We ran r²SCAN ΔSCF on O-site N neighboring Si-site P in zircon-type HfSiO4 (charge -2, atom: Hf with 7 O at 2.03 to 2.45 Å and 1 N at 2.14 Å, 2.1 Å from the defect) (remark: such values missed their lab check, which had only other elements; the frozen core may make Hf's shifts 10 to 20% too large) and found that its Hf 4f XPS chemical shift relative to the defect-free host is -1.52 eV, its initial-state term of ΔEB(Hf 4f) (defective minus perfect crystal) is -1.43 eV and its screening contribution to the Hf 4f binding-energy shift with respect to the pristine crystal is -0.09 eV.